{"compound": "Cu1 Ni1 Te2", "system": "thin (10-10)-oriented layer, roughly 7 Å in thickness, outermost Te sites occupied by S", "method": "PBEsol", "work function [eV]": 5.29}
{"compound": "auricupride (Cu3Au)", "system": "(111)-oriented surface, 4.4 Å thin film", "method": "PBE", "work function [eV]": 4.74}
{"compound": "Hf1 S1 Te1", "space_group": "P3m1", "system": "two-dimensional crystal, 4-layer", "method": "PBE+D3(BJ)", "remark": "doubtful", "work function [eV]": 4.83}
{"compound": "Ag1 Au4(001) slab", "space_group": "C2/m", "system": "12.3 Å thin film", "method": "PBE+D3", "work function [eV]": 4.92}
{"compound": "Ag1 Cu1 In4(100) slab", "space_group": "I422", "system": "13.5 Å thin film", "method": "r²SCAN", "work function [eV]": 4.10}
{"compound": "GaSe", "system": "neutral Ga vacancy in a sheet, under -0.8% of biaxial strain in its plane, 36-atom cell", "method": "LDA", "work function [eV]": 5.76}
{"compound": "Al4C2Si", "space_group": "R-3m", "system": "(11-20) surface, 5.3 Å film", "method": "PBE", "work function [eV]": 4.20}
{"compound": "Mo1 Si2 Ti1(100) slab", "space_group": "Pmn21", "system": "5.9 Å thin film", "method": "PBEsol", "work function [eV]": 4.49}